Task: estimate the r2SCAN+rVV10 result for polar orthorhombic HfO2 whose cation sites are 6.25% Gd and 3.12% Ce, with 1.56% of the O sites vacant to compensate (mechanically free, single Hf29Gd2CeO63 SQS, monodomain, long axis as 1, polarization as 3, sign of P taken from the fluorite reference) (remark: not checked against measurements).
Answer: stiffness matrix element C11 378 GPa, stiffness matrix element C22 390 GPa, stiffness matrix element C33 387 GPa, stiffness matrix element C23 130 GPa, stiffness matrix element C13 121 GPa and stiffness matrix element C12 150 GPa

Q: What does DFT (r2SCAN) give for Ca/Hf co-substituted wurtzite Al0.75Sc0.25N with cation-site fractions of 4.17% Ca and 4.17% Hf (zero stress, single Al32Sc12Hf2Ca2N48 SQS, monodomain state) (remark: not checked against measurements)?
A: The stiffness matrix element C11 is 299 GPa, the stiffness matrix element C12 is 145 GPa, the stiffness matrix element C13 is 127 GPa, the stiffness matrix element C33 is 229 GPa and the stiffness matrix element C44 is 97 GPa.

Task: estimate the DFT-PBEsol result for Hf0.5Zr0.5O2 (polar orthorhombic Pca2₁) doped with Ga on 6.25% of the cation sublattice and charge-balanced by vacancies on 1.56% of O sites ((111) film with ε_xx = ε_yy = +1% in the film plane, one quasirandom Hf15Zr15Ga2O63 supercell, monodomain, index 1 for the long axis, index 3 for the polarization direction relative to fluorite) (remark: not checked against measurements).
Answer: stiffness matrix element C11 307 GPa, stiffness matrix element C22 362 GPa, stiffness matrix element C33 372 GPa, stiffness matrix element C23 123 GPa, stiffness matrix element C13 94 GPa and stiffness matrix element C12 118 GPa

Task: estimate the DFT-PBEsol result for oxygen-deficient ferroelectric o-phase Hf0.5Zr0.5O2 (Pca2_1), uncompensated, O-site vacancy fraction 4.69% (mechanically free, single Hf16Zr16O61 SQS, monodomain, long axis as 1, polarization as 3, sign of P taken from the fluorite reference) (remark: not checked against measurements).
Answer: stiffness matrix element C11 368 GPa, stiffness matrix element C22 362 GPa, stiffness matrix element C33 319 GPa, stiffness matrix element C23 117 GPa, stiffness matrix element C13 113 GPa and stiffness matrix element C12 152 GPa

Task: estimate the hybrid DFT (HSE06) result for polar orthorhombic (Pca21) Hf0.5Zr0.5O2 with Ce on 18.8% of the cation sites (stress-free, one quasi-random Hf13Zr13Ce6O64 cell, single domain, axis 1 the long one and 3 along the polarization as counted from fluorite) (remark: not checked against measurements).
Answer: stiffness matrix element C11 322 GPa, stiffness matrix element C22 402 GPa, stiffness matrix element C33 397 GPa, stiffness matrix element C23 142 GPa, stiffness matrix element C13 107 GPa and stiffness matrix element C12 135 GPa

Task: estimate the r2SCAN+rVV10 result for P6_3mc AlN (single-domain (0001) epitaxial film, +3% in-plane biaxial strain) (remark: not checked against measurements).
Answer: stiffness matrix element C11 352 GPa, stiffness matrix element C12 97 GPa, stiffness matrix element C13 105 GPa, stiffness matrix element C33 293 GPa and stiffness matrix element C44 132 GPa

Q: What does DFT (r2SCAN) give for wurtzite Al0.75Sc0.25N with Y on 16.7% of the cation sites (stress-free, one quasi-random Al28Sc12Y8N48 cell, single domain) (remark: not checked against measurements)?
A: The stiffness matrix element C11 is 263 GPa, the stiffness matrix element C12 is 141 GPa, the stiffness matrix element C13 is 126 GPa, the stiffness matrix element C33 is 195 GPa and the stiffness matrix element C44 is 90 GPa.

Q: What does DFT-PBEsol give for polar orthorhombic (Pca21) HfO2 with Ce on 6.25% of the cation sites ((001) film with ε_xx = ε_yy = +2% in the film plane, one quasirandom Hf30Ce2O64 supercell, monodomain, index 1 for the long axis, index 3 for the polarization direction relative to fluorite) (remark: not checked against measurements)?
A: The stiffness matrix element C11 is 257 GPa, the stiffness matrix element C22 is 362 GPa, the stiffness matrix element C33 is 344 GPa, the stiffness matrix element C23 is 112 GPa, the stiffness matrix element C13 is 77 GPa and the stiffness matrix element C12 is 85 GPa.

Task: estimate the DFT (LDA) result for wurtzite-structure Ga0.75Sc0.25N with 16.7% of its cation sites occupied by In (zero stress, single Ga28Sc12In8N48 SQS, monodomain state) (remark: not checked against measurements).
Answer: stiffness matrix element C11 280 GPa, stiffness matrix element C12 139 GPa, stiffness matrix element C13 123 GPa, stiffness matrix element C33 250 GPa and stiffness matrix element C44 71 GPa

Task: estimate the DFT (r2SCAN) result for wurtzite AlN with Zn on 8.33% of the cation sites and Zr on 8.33% of the cation sites ((0001) film at -3% biaxial strain, one quasi-random Al40Zn4Zr4N48 cell, single domain) (remark: not checked against measurements).
Answer: stiffness matrix element C11 401 GPa, stiffness matrix element C12 179 GPa, stiffness matrix element C13 122 GPa, stiffness matrix element C33 399 GPa and stiffness matrix element C44 88 GPa

Task: estimate the DFT (LDA) result for ZrO2 (polar orthorhombic Pca2₁) doped with Ca on 3.12% of the cation sublattice and charge-balanced by vacancies on 1.56% of O sites ((001) film with ε_xx = ε_yy = +2% in the film plane, one quasirandom Zr31CaO63 supercell, monodomain, index 1 for the long axis, index 3 for the polarization direction relative to fluorite) (remark: not checked against measurements).
Answer: stiffness matrix element C11 305 GPa, stiffness matrix element C22 358 GPa, stiffness matrix element C33 335 GPa, stiffness matrix element C23 113 GPa, stiffness matrix element C13 99 GPa and stiffness matrix element C12 106 GPa

Task: estimate the hybrid DFT (HSE06) result for polar orthorhombic (Pca21) Hf0.5Zr0.5O2 with Ti on 18.8% of the cation sites (mechanically free, single Hf13Zr13Ti6O64 SQS, monodomain, long axis as 1, polarization as 3, sign of P taken from the fluorite reference) (remark: not checked against measurements).
Answer: stiffness matrix element C11 111 GPa, stiffness matrix element C22 348 GPa, stiffness matrix element C33 338 GPa, stiffness matrix element C23 99 GPa, stiffness matrix element C13 -3 GPa and stiffness matrix element C12 43 GPa

Q: What does r2SCAN+rVV10 give for Al0.75Sc0.25N (wurtzite), O content 6.25% of anion sites, compensating cation vacancies 2.08% of cation sites ((0001) film, +1% biaxial strain, one Al35Sc12N45O3 SQS, single-domain) (remark: not checked against measurements)?
A: The stiffness matrix element C11 is 307 GPa, the stiffness matrix element C12 is 136 GPa, the stiffness matrix element C13 is 119 GPa, the stiffness matrix element C33 is 227 GPa and the stiffness matrix element C44 is 106 GPa.

Task: estimate the hybrid DFT (HSE06) result for wurtzite-structure Ga0.75Sc0.25N with 50% of its cation sites occupied by Al (zero stress, single Al24Sc12Ga12N48 SQS, monodomain state) (remark: not checked against measurements).
Answer: stiffness matrix element C11 325 GPa, stiffness matrix element C12 146 GPa, stiffness matrix element C13 125 GPa, stiffness matrix element C33 258 GPa and stiffness matrix element C44 98 GPa

Q: What does r2SCAN+rVV10 give for ZrO2 (polar orthorhombic Pca2₁) doped with Ba on 3.12% of the cation sublattice and charge-balanced by vacancies on 1.56% of O sites ((111) film with ε_xx = ε_yy = -3% in the film plane, one quasirandom Zr31BaO63 supercell, monodomain, index 1 for the long axis, index 3 for the polarization direction relative to fluorite) (remark: not checked against measurements)?
A: The stiffness matrix element C11 is 415 GPa, the stiffness matrix element C22 is 359 GPa, the stiffness matrix element C33 is 329 GPa, the stiffness matrix element C23 is 115 GPa, the stiffness matrix element C13 is 130 GPa and the stiffness matrix element C12 is 174 GPa.

Q: What does DFT (r2SCAN) give for wurtzite-structure AlN with 4.17% of its cation sites occupied by Lu (zero stress, single Al46Lu2N48 SQS, monodomain state) (remark: not checked against measurements)?
A: The stiffness matrix element C11 is 386 GPa, the stiffness matrix element C12 is 137 GPa, the stiffness matrix element C13 is 110 GPa, the stiffness matrix element C33 is 357 GPa and the stiffness matrix element C44 is 117 GPa.